ordered Rb1.5K0.5Po [P-4m2] by PET-MAD-S 1.6 (machine-learned potential) => volume 53.2 Å³ per atom